DFT results

gas-phase reaction GaH2(SH) → GaH2 + SH / a collision-limit estimate on PBE0-D3(BJ) (remark: not checked against measurements) / log10 of the upper limit to the high-pressure-limit rate constant (s⁻¹) at 200 °C: -23.0 / log10 of the upper limit to the high-pressure-limit rate constant (s⁻¹) at 300 °C: -16.0 / log10 of the upper limit to the high-pressure-limit rate constant (s⁻¹) at 400 °C: -11.1